DFT results

Crystal	Space group	System	Theory	Result
HfZr3	P-6m2	(11-20) surface, 7.9 Å film	PBE	density of states within about 0.2 eV of the Fermi energy 0.980 states/eV per atom
tetragonal CoFe2Pd	No. 123	(110) surface plane, film thickness 7.8 Å	PBE	density of states within about 0.2 eV of the Fermi energy 0.871 states/eV per atom; spin polarization near the Fermi level -58.05 %
LaNi2SnSi	I4mm	(100) surface, 6.4 Å film	PBE	density of states within about 0.2 eV of the Fermi energy 0.818 states/eV per atom
orthorhombic NbTi	No. 65	(100) surface plane, film thickness 9.7 Å	PBE	density of states within about 0.2 eV of the Fermi energy 1.430 states/eV per atom